DFT results

ScSn3 (Cmcm), (001) surface, ending in ScSn3 over ScSn3
functional: r2SCAN meta-GGA
outward relaxation of surface Sc atoms relative to the slab center: -0.16 Å

ATO-type AlO4P, (02-21) surface, a half-occupied layer of O termination above O, a half-occupied layer of O and O
functional: r2SCAN meta-GGA
outward relaxation of surface O atoms relative to the slab center: -0.47 Å

Co2Si-type GeSr2, (101) surface, SrGe termination above Sr
functional: r2SCAN meta-GGA
outward relaxation of surface Sr atoms relative to the slab center: 0.25 Å
outward relaxation of surface Ge atoms relative to the slab center: -0.30 Å

F7LaTi (#14), (10-1) surface, La termination above 2 F
functional: r2SCAN meta-GGA
outward relaxation of surface La atoms relative to the slab center: -0.74 Å

BaSn2O3 (C2/c), (010) surface, ending in Ba over O
functional: r2SCAN meta-GGA
outward relaxation of surface Ba atoms relative to the slab center: -0.25 Å

orthorhombic Cu2S4SiZn, (230) surface, a half-occupied layer of Cu2S4SiZn termination above Cu2S4SiZn
functional: r2SCAN meta-GGA
outward relaxation of surface Zn atoms relative to the slab center: -0.57 Å
outward relaxation of surface Cu atoms relative to the slab center: -0.55 Å
outward relaxation of surface Si atoms relative to the slab center: -0.74 Å

Eu2N3Si (#64), (001) surface, N termination above Eu
functional: r2SCAN meta-GGA
outward relaxation of surface N atoms relative to the slab center: -0.15 Å

O6P2Sb (#63), (100) surface, a half-occupied layer of Sb termination above 2 O
functional: r2SCAN meta-GGA
outward relaxation of surface Sb atoms relative to the slab center: -0.45 Å